DFT-r2SCAN run on rhombohedral Ge2 Mg1 O5 Zn2 in R3m finished: lowest optical-branch frequency at the BZ center (negative for an imaginary mode) = -47.61 cm⁻¹
DFT-r2SCAN run on monoclinic Al5 As2 N2 P1 in Cm finished: lowest optical-branch frequency at the BZ center (negative for an imaginary mode) = 91.55 cm⁻¹
DFT-r2SCAN run on orthorhombic O2 Si1 in Ibam, uniaxially strained by -1.2% along [100] finished: lowest optical-branch frequency at the BZ center (negative for an imaginary mode) = -43.64 cm⁻¹, direction-averaged optical dielectric constant = 2.362, isotropically averaged refractive index n(λ → ∞) = 1.537 [experiment: unstrained O2 Si1 (amorphous): electronic permittivity = 2.25; unstrained O2 Si1 (quartz): refractive index = 1.544 (at 589 nm, single tabulated index)]
MACE-MPA-0 (machine-learned potential) run on orthorhombic Ni1 P3 Si2 in Imm2, uniaxially strained by +2% along [100] finished: lowest optical-branch frequency at the BZ center (negative for an imaginary mode) = 98.43 cm⁻¹
rVV10 run on stibnite Sb2S3, +1.5% equibiaxial strain in (001) finished: lowest optical-branch frequency at the BZ center (negative for an imaginary mode) = 14.47 cm⁻¹
DFT-PBEsol run on SrCaNCl in R3m finished: lowest optical-branch frequency at the BZ center (negative for an imaginary mode) = 115.2 cm⁻¹, direction-averaged optical dielectric constant = 4.824, average κ_L at 300 K = 4.093 W m-1 K-1, 300 K lattice thermal conductivity (LTC) transverse to the c axis = 5.049 W m-1 K-1, κ_L along the c axis at 300 K = 2.181 W m-1 K-1, average lattice thermal conductivity of the isotopically pure crystal at 300 K = 4.169 W m-1 K-1
DFT-r2SCAN run on rhombohedral Ag2 Cd1 Cl6 Pb1 in R3 finished: lowest optical-branch frequency at the BZ center (negative for an imaginary mode) = 39.78 cm⁻¹
DFT-r2SCAN run on monoclinic Al1 Na1 Se2 in C2, uniaxially strained by +2.4% along [010] finished: lowest optical-branch frequency at the BZ center (negative for an imaginary mode) = 49.50 cm⁻¹, direction-averaged optical dielectric constant = 2.801, isotropically averaged refractive index n(λ → ∞) = 1.674
MACE-MPA-0 (machine-learned potential) run on triclinic Ag1 Cu1 In2 S2 Se2 in P1 finished: lowest optical-branch frequency at the BZ center (negative for an imaginary mode) = 43.89 cm⁻¹
DFT-r2SCAN run on layered hexagonal MgMoN2, uniaxially strained by +0.8% along [11-20] finished: lowest optical-branch frequency at the BZ center (negative for an imaginary mode) = 123.2 cm⁻¹, average κ_L at 300 K = 51.85 W m-1 K-1, 300 K lattice thermal conductivity (LTC) transverse to the c axis = 63.24 W m-1 K-1, κ_L along the c axis at 300 K = 29.05 W m-1 K-1, average lattice thermal conductivity of the isotopically pure crystal at 300 K = 62.79 W m-1 K-1
DFT-r2SCAN run on Ti3N4 in R-3m, on the lattice of Zr3N4 finished: lowest optical-branch frequency at the BZ center (negative for an imaginary mode) = -337.3 cm⁻¹
DFT-r2SCAN run on hexagonal Au1 Rh1 in P-6m2 finished: lowest optical-branch frequency at the BZ center (negative for an imaginary mode) = 78.16 cm⁻¹